Simulation summary

antifluorite lithium telluride (Fm-3m)
functional: derived from diffusion Monte Carlo on cohesion (with LDA's fixed nodes, against r2SCAN+rVV10)
cohesive-energy reduction from diffusion quantum Monte Carlo: -0.01 eV atom⁻¹